DFT results

Nd3Ru4Ge13 [No. 223] by DFT (r2SCAN) -> elastic constant (C11) 195 GPa, elastic constant (C12) 77.3 GPa, elastic constant (C44) 58.7 GPa
C5H5BF3NO [P-1] by r2SCAN+rVV10 -> elastic constant (C44) 2.9 GPa, elastic constant (C55) 5.6 GPa, elastic constant (C66) 13.8 GPa, elastic constant (C14) 0.1 GPa, elastic constant (C15) -1.2 GPa, elastic constant (C16) -3.2 GPa